Calculated properties

Formula & Space group & Theory & Remark & Magnetic moment [μB per atom] \\
\hline
TlScNa$_{2}$ & Fm-3m & r²SCAN & - & 0.00 \\
AlUB$_{4}$ & Cmmm & r²SCAN & - & 0.00 \\
SrAgBi & P63mc & GGA-PBE & - & 0.00 \\
Ag$_{2}$KF$_{6}$ & P4/m & r²SCAN & - & 0.00 \\
NaKSiF$_{6}$ & P4/nmm & r²SCAN & - & 0.00 \\
CdCa$_{2}$P$_{2}$ & Cmc2$_{1}$ & r2SCAN+rVV10 & - & 0.00 \\
Au$_{6}$EuSi$_{3}$ & C2/m & r²SCAN & - & 0.00 \\
full-Heusler SnNbRu$_{2}$ & - & GGA-PBE & - & 0.14 \\
Ni$_{5}$Sb & R32 & r²SCAN & the magnetic order is undecided & 0.00 \\
Fe$_{4}$CoNi$_{4}$S$_{8}$ & F-43m & GGA-PBE & - & 0.00 \\
AgCs$_{2}$SbF$_{6}$ & Fm-3m & r²SCAN & - & 0.00 \\
suredaite (SnPbS$_{3}$) & - & r2SCAN+rVV10 & - & 0.00 \\
PtLaH$_{5}$ & Pmc2$_{1}$ & r²SCAN & - & 0.00 \\
Cs$_{3}$Sb$_{7}$ & P2$_{1}$/m & r²SCAN & - & 0.00 \\
Zn$_{2}$Ru$_{2}$Er$_{5}$ & I4/mmm & r²SCAN & 4f moments left out; the magnetic order is undecided & 0.05 \\
NaBa7Nd4Zn24 & Cm & r²SCAN & 4f moments left out & 0.00 \\
GaCa$_{3}$As$_{3}$ & Cmce & r2SCAN+rVV10 & - & 0.00 \\
RhCr$_{3}$Co$_{2}$S$_{8}$ & R-3m & r²SCAN & - & 0.21 \\
Tl$_{4}$SiS$_{4}$ & Cc & HSEsol & - & 0.00 \\
CdNi$_{4}$Ti & F-43m & r²SCAN & - & 0.00 \\
Ni$_{4}$SrSi$_{4}$ & P4$_{2}$/nmc & r²SCAN & - & 0.00 \\
AgK$_{2}$Br$_{3}$F & Amm2 & r2SCAN+rVV10 & - & 0.00 \\
Co$_{4}$MnTh & Cmmm & r²SCAN & - & 1.53 \\
Rb$_{2}$KScB$_{2}$O$_{6}$ & P-3m1 & r²SCAN & - & 0.00 \\
Rb2SrHfO4 & P2/c & r²SCAN & - & 0.00 \\
Fe$_{2}$HoBaO$_{5}$ & P4/mmm & GGA-PBE & 4f moments left out & 0.00 \\
PbInTi$_{6}$ & R-3m & r²SCAN & - & 0.55 \\
V$_{2}$F$_{5}$ & C2 & r2SCAN+U & the magnetic order is undecided & 0.71 \\
IrCd$_{2}$Na$_{3}$O$_{6}$ & C2/m & r²SCAN & - & 0.00 \\
Zr$_{5}$CSb$_{3}$ & P6$_{3}$/mcm & r²SCAN & - & 0.00 \\
NaGe$_{2}$N$_{3}$ & Cmc2$_{1}$ & r²SCAN & - & 0.00 \\
LiCaF3 & R3c & PBE0 & - & 0.00 \\